Computed values

Cs2CaCd2S4 in C2/m by MS1 -> calculated band gap 2.60 eV
MgY₂Se₃ in I4/mmm, (110) surface, d_slab = 11.2 Å by HSE12s -> calculated band gap 0.00 eV